Calculated properties

ZnInGaO4 (R3m), Si on O's site, on the 3a site with 1 Zn + 3 In neighbours at a mean 2.13 Å by DFT (r2SCAN) -> off-centre displacement of the Si atom at charge +6 2.04 Å
surface reaction NO(ads) → N(ads) + O(ads) on Al-terminated Ni<sub>2</sub>Al<sub>3</sub>(10-11) by optB88-vdW//rev-vdW-DF2 (remark: not checked against measurements) -> Δ<sub>r</sub>E for separately adsorbed species -3.54 eV
a shorted capacitor of polar (Pca21) ZrO2 (001) between Ti-ended TiN(111) electrodes, 8 cation planes thick, rock-salt TiN strained to fit the film, abrupt single-domain model, polarization counted from cubic fluorite, with 1/2 O added for each outermost cation at its top interface, polarized toward the top interface by RPBE on r²SCAN+rVV10 geometries (remark: not checked against measurements) -> through-thickness electric field in the film (positive along P, negative against it) -2.8 MV/cm
InP, nearest-neighbor H<sub>i</sub>–H<sub>i</sub> pair, charge 0, D2d symmetry, local vibrational mode: the 3rd highest of 3, mainly a rattling of the whole H2 molecule by PBEsol at r²SCAN's lattice -> harmonic frequency calculated in the 64-atom host supercell with one k-point 533 cm^-1
fluorinated monoclinic HfO2(-111), with 18.3 F per nm², C atom (bonded to H and 2 C, and to Hf of the surface) of intact adsorbed MgCp2, coverage 0.76 per nm² by r²SCAN+rVV10 (remark: the surface is metastable, as it has a lower form; partly dissociated, with a bond stretched by over 18%; a bond of the surface opens) -> interatomic distance between bonded C and H atoms 1.09 Å, min. C-C bond distance 1.44 Å, longest C–C bond 1.49 Å, adsorbate–surface C–Hf bond length 2.30 Å, Δz above the uppermost heavy atom of the adsorbate-free surface 1.3 Å
regular Si-Si bond with 2 added H atoms near the SiO<sub>2</sub>/Si<sub>0.5</sub>Ge<sub>0.5</sub>(001) interface, Si<sub>0.5</sub>Ge<sub>0.5</sub> strained to Si, depth in Si<sub>0.5</sub>Ge<sub>0.5</sub> = 1.6 Å, relative to interface 1 by HISS (remark: one site in one model; shallow levels aren't counted; includes a wider rearrangement of the stack; its depth differs with its charge) -> q (E<sub>VBM</sub> ≤ E<sub>F</sub> ≤ E<sub>CBM</sub>, Si<sub>0.5</sub>Ge<sub>0.5</sub>) 0.00 e
the aqueous conversion of [Co(C7H6N2)(OH)(H2O)3]⁺ (trigonal bipyramidal, quartet, ligand bound by 1 ring N, protonated at ring N) to [Co(C7H6N2)(OH)(H2O)2]⁺ (tetrahedral, quartet, ligand bound by 1 ring N, protonated at ring N), balanced by liquid water; ligand, in any protonation state: benzimidazole by LC-ωPBE-D3(BJ)/SMD//B3LYP-D4 with no outer waters (remark: not checked against measurements) -> standard ΔG at 25 °C -4.3 kJ mol⁻¹
SiO<sub>2</sub>-capped Si<sub>0.75</sub>Ge<sub>0.25</sub>(001) pseudomorphically strained to silicon, O atom (bonded to 2 Si at 1.62 to 1.63 Å with an angle of 147°; 2.3 Å from the defect's centre; 4.5 Å into the amorphous SiO2 from the interface) at an O vacancy (charge 0; 5.6 Å into the amorphous SiO2 from the interface) in a stack by PBEsol ΔSCF on HSE06 geometries (remark: atoms' shifts narrowly missed their lab check; one small model of the interface; the alloy is an ordered stand-in) -> change in the same atom's O 1s binding energy on introducing the defect -0.09 eV, initial-state term of ΔE<sub>B</sub>(O 1s) relative to the same atom in the defect-free model 0.15 eV, contribution of final-state screening to the oxygen 1s XPS shift compared with the same atom without the defect -0.24 eV
reaction MoO<sub>2</sub>Cl<sub>2</sub>(OH<sub>2</sub>)(g) → MoOCl<sub>2</sub>(OH<sub>2</sub>)(g) + O(g) by CCSD(T)//ωB97X-D3(BJ) (remark: not checked against measurements; some of this molecule's thresholds have a large triples correction) -> D_0 5.81 eV
In<sub>2</sub>O<sub>3</sub> in the amorphous state, O atom (neighbours In at 2.07 Å (which has 4 O), In at 2.11 Å (5 O), In at 2.14 Å (5 O); 2.1 Å from the defect) at an O vacancy (charge +2; the missing O was bonded to 4 In; nearest metals In at 2.2 Å, In at 2.6 Å, In at 2.7 Å, In at 2.8 Å and In at 3.6 Å), 1 eV smearing, energy calibration from the experimental ZnO peak position by r²SCAN with a full core hole (remark: not checked against measurements; a learned potential made the glass; includes a lasting rearrangement of the glass) -> O K-edge XAS peak cross-section (1st of 4 peaks) 1.27 Mb, σ<sub>peak</sub> (O K-edge, 2nd of 4 peaks) 0.56 Mb, photoabsorption cross-section σ at the 3rd of 4 O K-edge peaks 0.56 Mb, O K-edge absorption cross section at the 4th of 4 peaks 0.33 Mb
alpha-cristobalite SiO<sub>2</sub> (101) surface carrying 4.9 × 10¹⁴ single silanols/cm², band of the antisymmetric C-H stretch of CH2 bonded to C and N (one mode per cell) at the reacting site after the step O-H* + SiMe3(NEt2) → O-SiMe2(NEt2)* + CH4, simulation cell of 1.6 nm² by rev-vdW-DF2 (remark: not checked against measurements; the product may have lower forms) -> infrared intensity per cell for polarization perpendicular to the surface 0.0 km/mol
(100) silicon with a 2×1 dimer reconstruction and every dimer atom singly F-terminated, etch step (*Si)SnF3 → *SiF + SnF2(g) (SnF2 leaving; once the site has reacted with 2 F2; Sn in place of the reacting Si atom), in-plane cell area of 1.18 nm² by r²SCAN+rVV10 (remark: its k-points omit Γ, so the gap may be too wide; may include the relief of strain in an etched pit) -> highest occupied energy level of the slab relative to vacuum after the reaction step and removal of any gaseous product -6.84 eV, slab LUMO energy vs. vacuum after reaction, with any gas-phase product removed -5.28 eV
HfZrO4 (Pc), La on Hf's site next to Mg on Hf's site, an ordered alloy, in its lowest form at each charge by DFT (r2SCAN) (remark: the pair may not be bound; not checked against measurements) -> lowest principal value of the force dipole tensor at defect charge q = -3, Fermi level at the top of the valence band (positive when it dilates the crystal) 12.6 eV, intermediate principal value of the force dipole tensor (elastic dipole, positive for dilation of the crystal) in the -3 charge state, E<sub>F</sub> at the valence band top 24.3 eV, largest principal value of the elastic dipole tensor in charge state -3 with the Fermi level at the VBM (positive for lattice expansion) 30.8 eV
rhombohedral AlLaO<sub>3</sub>, nearest-neighbor Ca<sub>La</sub>–V<sub>O</sub> pair, charge +1, atom: O with 2 Al at 1.85 to 1.95 Å, 3 La at 2.63 to 2.82 Å and 1 Ca at 2.65 Å, 2.5 Å from the defect by r²SCAN ΔSCF (remark: such values missed their lab check) -> O 1s core-level shift relative to the perfect crystal 0.24 eV, O 1s BE shift due to initial-state effects, relative to the perfect lattice 0.29 eV, final-state contribution to the O 1s core-level shift relative to the perfect crystal -0.05 eV
the gas-phase silylation MoCp2Cl2 + SiH4 → Mo(SiH3)CpCl2 + CpH by PBE0-D3(BJ)//ωB97X-D3(BJ) (remark: not checked against measurements; part of the path wasn't followed, so the barrier may be higher) -> ΔH‡(298 K) relative to separated reactants on the singlet surface 168.2 kJ mol⁻¹
CTi (Fm-3m), Ta dissolved, rich limits from the elemental reference phases or the onset of spontaneous vacancy formation, neglecting secondary compound phases by optB86b-vdW on r²SCAN geometries (remark: not checked against measurements; this route is in doubt) -> equilibrium interstitial diffusion activation energy Q in the Ti-rich limit, measured from its lowest-energy site 12.08 eV, equilibrium interstitial diffusion activation energy Q in the C-rich limit, measured from its lowest-energy site 12.94 eV
F-43m SiGe containing 7.3×10²⁰ cm⁻³ of S_Si defects (3.12% of Si sites), ordered alloy, periodic neutral dopants on -43m-symmetry sites, pristine r2SCAN cell, no SOC by DFT (r2SCAN) (remark: not checked against measurements; another form is close in energy, and other methods may prefer it; its carriers are neither clearly free nor bound) -> computed ⟨E⟩ − E<sub>v</sub> of the impurity band in the bandgap 0.70 eV, computed energy of the in-gap impurity band bottom with respect to the valence band edge 0.21 eV, computed upper edge of the in-gap impurity band relative to the VBM 0.88 eV, occupancy of the in-gap impurity band 94 %, S-projected weight of the in-gap impurity band 13 %, degree of localisation of the in-gap impurity band on the atoms neighbouring S 42 %
gas-phase dissociative ionization e⁻ + Co(C2Me2)(CO)2(NO) → Co(C2Me2)(CO)(NO) + CO⁺ + 2 e⁻, C2Me2: 2-butyne by PBE0-D3(BJ)//ωB97X-D3(BJ) (remark: not checked against measurements) -> 0 K thermochemical threshold energy 14.64 eV
Cu(dmap)2 + CH<sub>3</sub> → Cu(CH<sub>3</sub>N(CH<sub>3</sub>)CHCH(CH<sub>3</sub>)O)(dmap) + CH<sub>4</sub> in the gas phase, dmap: 1-dimethylamino-2-propoxide by PW6B95-D3(BJ)//ωB97X-D3(BJ) (remark: the same calculation in ωB97M-V missed its lab check on activation energies) -> ΔH‡(298 K) relative to separated reactants on the singlet surface 131.0 kJ mol⁻¹
amorphous phase of In-Ga-Zn-O with 1:3:6 cation stoichiometry, O atom (bonded to 1 In, 2 Ga and 1 Zn; 2.73 Å from the defect) at an O vacancy (charge +2; the missing O was bonded to 1 Ga and 2 Zn; nearest metals Zn at 2.3 Å, Zn at 2.4 Å, Ga at 2.5 Å, Zn at 2.9 Å and Ga at 3.0 Å) by DFT (r2SCAN) (remark: not checked against measurements; a learned potential made the glass; without the cell's charged background, about 0.2 eV higher per unit of positive charge; with the core hole its sign may differ) -> ΔE<sub>B</sub>(O 1s, initial state) with respect to the pristine-film O average 0.49 eV, initial-state O 1s core-level binding energy shift relative to the same atom in the defect-free structure 0.19 eV
SiTi (Pnma), I<sub>i</sub>, other low-energy position, I in place of a host Si pushed off-site, I neighbors Ti ×7 and Si ×4, I offset 0.10 Å from the nearest regular Si lattice site by RPBE on rescaled r²SCAN geometries (remark: not checked against measurements; the lowest interstitial has a host atom off its site, which may take a high barrier to reach; the small cell strains the interstitial, raising its energy) -> energy relative to the most stable r2SCAN site (I with 7 Ti and 4 Si neighbors, host Si displaced off the lattice sites) excluding zero-point energy 0.10 eV
Ge, nearest-neighbor N<sub>Ge</sub>–Sn<sub>Ge</sub> pair, at the measured lattice, charge 0, C3v symmetry, local vibrational mode: the highest of 2 by DFT (r2SCAN) -> fraction of the mode's kinetic energy localized on the defect's N atom 0.92, angle of the mode eigenvector to a ⟨111⟩ axis at the defect's nitrogen atom 0 degrees
antipolar orthorhombic (Pbca) ZrO<sub>2</sub> doped with 6.25 cat.% Sn, in-plane cell vectors of the polar phase's (111) plane scaled by +2% biaxial strain, own orientation of lowest energy, one special quasi-random Zr<sub>30</sub>Sn<sub>2</sub>O<sub>64</sub> cell by r²SCAN+rVV10 (remark: not checked against measurements) -> energy difference from the polar Pca2_1 film, E − E<sub>film</sub>(Pca2_1) 7.1 meV per formula unit
reaction Mo((CH3)3CN)2Cl2(g) + 3/2 CH3OH(g) → Mo(s) + 2 CH3C(CH3)NH(g) + 3/2 CO(g) + 2 CH4(g) + 2 HCl(g) by RPBE//rev-vdW-DF2 (remark: this method missed its lab check, putting depositions too far uphill) -> electronic energy change of the reaction, ΔE 2.27 eV, ΔG<sub>rxn</sub> (200 °C, each gas at 1 bar) -1.78 eV, ΔG<sub>rxn</sub> (300 °C, each gas at 1 bar) -2.51 eV, ΔG<sub>rxn</sub> (400 °C, each gas at 1 bar) -3.24 eV
zinc-blende GaAs (F-43m), Pt on Ga's site, charge +1, no free-carrier scattering by PBEsol (partly with r²SCAN force constants) + T-matrix and Boltzmann transport (remark: the same calculation in r2SCAN missed its lab check on dopants that give free carriers; the defect's scattering is probably a little low; rough, as its electronic state depends on the k-points; the force constants are rough; sensitive to a small gap between the defect's levels) -> lattice thermal conductivity κ<sub>L</sub> (300 K, 1e17 defects/cm³) 35.7 W/m·K, lattice thermal conductivity at room temperature for a defect concentration of 1 × 10¹⁸ cm⁻³ 33.8 W/m·K, κ<sub>lat</sub>(300 K) at a defect concentration of 1×10¹⁹ cm⁻³ 26.0 W/m·K, lattice thermal conductivity κ<sub>L</sub> (300 K, 1e20 defects/cm³) 13.0 W/m·K, κ<sub>L</sub> at room temperature with 1 × 10²¹ defects/cm³ 4.16 W/m·K
Al<sub>3</sub>O<sub>3</sub>N in the amorphous state, reaction Al-O + HCl → Al-Cl + H-O of one molecule with one Al-O bond, at one 1.81 Å bond picked for a low transition state, with the attacked Al bonded to 4 O and 1 N, and the leaving O to 3 Al at angles of 102° and 130° to the bond, in the product by r²SCAN+rVV10 (remark: a learned potential made the glass; other bonds change too; the molecule falls apart with no barrier; the attacked bond doesn't fully break) -> atoms-in-molecules (AIM) charge on the Al undergoing attack 2.50 e, AIM charge on the departing oxygen atom -1.52 e, partial charge (Bader) on the molecule's Cl -0.86 e, q<sub>Bader</sub>(transferred H) 0.63 e
SiMe4 adsorbed on fluorinated bixbyite Y2O3(111), with 3.1 bridging F per nm², not dissociated, surface concentration 0.52E14 cm-2 by rev-vdW-DF2//r²SCAN+rVV10 (remark: not checked against measurements) -> binding energy to the surface (negative if bound) -0.57 eV
sinoite (N<sub>2</sub>OSi<sub>2</sub>), Mn<sub>Si</sub>, charge -2, spin 5/2, about C1 symmetry, nucleus: Si with 1 O at 1.56 Å and 3 N at 1.75 Å, 3.13 Å from the atom with the most spin by PBEsol on HSE06 geometries (remark: the isotropic part lacks core polarization) -> ²⁹Si isotropic hyperfine coupling constant -6.54 MHz, ²⁹Si anisotropic HFCC A<sub>aniso</sub> (A∥ = A<sub>iso</sub> + 2A_aniso) -0.49 MHz
BN (F-43m), nearest-neighbor Mg<sub>B</sub>–V<sub>N</sub> pair, charge +1, spin 1/2, about C3v symmetry, nucleus: Mg with 3 N at 1.91 Å, part of the defect, 2.48 Å from the atom with the most spin by hybrid DFT (HSE06) (remark: the isotropic part lacks core polarization) -> ²⁵Mg A-tensor eigenvalue closest to zero -43.5 MHz, ²⁵Mg HFC principal component A<sub>ii</sub> (middle in magnitude) -43.5 MHz, largest-magnitude principal value of the ²⁵Mg hyperfine tensor -59.0 MHz
CuAu-ordered AlAs<sub>2</sub>Ga (P-4m2), P<sub>Al</sub>, atomically ordered alloy by DD-RSH-CAM (remark: a charge may not be stable) -> (1-/0) charge transition level above the VBM 1.90 eV, (1-/0) charge transition level below the CBM 0.11 eV
bilayer of H-MoSeTe (Se-Mo-Te from the bottom) on H-MoSeTe (Te-Mo-Se from the bottom) sliding from AbA BcB to AbA CaC stacking, stacking order: bottom → top, anions: uppercase by rev-vdW-DF2 (remark: not checked against measurements; sensitive to the choice of valence shells) -> interlayer binding energy 23.23 meV/Å^2, interlayer sliding barrier 20.79 meV per unit cell, sliding energy barrier per unit area 2.066 meV/Å^2, interlayer shear strength 532 MPa
gaseous Mg(OH)2, name: dihydroxomagnesium by binary-encounter-Bethe (BEB) theory on G0W0 levels//ωB97X-D3(BJ) (remark: not checked against measurements) -> incident electron energy at maximum ionization cross section 80 eV